HSE06 gives a cobalt substitutional on silicon (Co(Si)) in 3C-SiC (net magnetization 3 μB (q = 0), 4 μB (q = -1), metastable geometry for q = 0) (remark: the spin is unsure; from an extrapolated curve; such barriers missed their lab check, and real ones can be far lower) a hole capture barrier E_b (classical, CCD, initial charge state q = -1) of 0.62 eV. r2SCAN on HSE06 geometries gives the complex formed by a manganese substitutional on gallium and beryllium at an interstitial site (Mn(Ga)–Be(i)) in wurtzite GaN (charge +2, spin 2, about Cs symmetry, nucleus: Ga with 4 N at 1.94 to 1.95 Å, 3.18 Å from the atom with the most spin, mean of 2 alike) (remark: the isotropic part lacks core polarization; in a test radical the isotropic part was over 25% off the all-electron value) an A_iso(⁶⁹Ga) of 17.0 MHz and a ⁶⁹Ga anisotropic hyperfine parameter b (A∥ = a + 2b) of 1.09 MHz. DD-PBE0 on HSE06 geometries predicts that Nb on Al's site in alpha-Al2O3 [R-3c] (charge +1, spin 1/2, about C1 symmetry, nucleus: Al with 6 O at 1.84 to 1.99 Å, 3.54 Å from the atom with the most spin) has a ²⁷Al C_Q of -3.39 MHz and a local spin population from Voronoi analysis of 0.005 electrons. HSE06 on r2SCAN geometries gives a Ga atom (bonded to 4 O; to 5 O without the defect; 3.00 Å from the defect) at interstitial H (charge -1; as H on metal; nearest metals In at 1.9 Å, In at 2.0 Å, Ga at 3.0 Å, Ga at 3.2 Å and In at 3.4 Å) in amorphous In-Ga-Zn oxide (In:Ga:Zn = 2:3:1) (remark: such values missed their lab check; a learned potential made the glass; the structure isn't a minimum in HSE06; usually not the lowest form at this charge) a ⁷¹Ga NMR quadrupolar coupling parameter C_Q of -14.0 MHz. r2SCAN gives the (11-25)[1-100] symmetric tilt grain boundary in hcp Zr (remark: may depend on the cell's size) a minimum Zr-Zr distance of 2.78 Å. ωB97M-V/SMD//B3LYP-D4 with no outer waters gives [TiCl2(OH)3(H2O)]2- in aqueous media (distorted octahedral geometry, doublet spin state) a WBI_min(Ti–Cl) of 0.31, a maximum Ti–Cl Wiberg bond index of 0.34, a lowest Wiberg index between titanium and a hydroxo ligand of 0.64, a largest Wiberg index between titanium and any coordinated OH⁻ of 0.79 and a Ti–OH2 Wiberg bond index of 0.18. r2SCAN on HSE06 geometries gives Pd on Hf's site in monoclinic HfO2 [P21/c] (charge +2, spin 1, about C1 symmetry, nucleus: Hf with 7 O at 2.02 to 2.29 Å, 2.29 Å from the atom with the most spin) a local spin population from Voronoi analysis of -0.020 electrons. rev-vdW-DF2 on r2SCAN+rVV10 geometries gives the reaction As-Se + HF → As-F + H-Se of one molecule with one As-Se bond in amorphous As2Se3 network (breaking one 2.49 Å bond, chosen for its low saddle-point energy, between an attacked As with 3 Se ligands and a leaving Se linking 2 As at an angle of 90°) (remark: barely checked against measurements; a learned potential made the glass; probably about 0.2 eV too low, to judge by coupled cluster on molecules) a ΔE‡ (relative to the separated gas molecule and glass) of 0.45 eV and a barrier height from the molecule's lowest-energy configuration adjacent to the bond of 0.69 eV.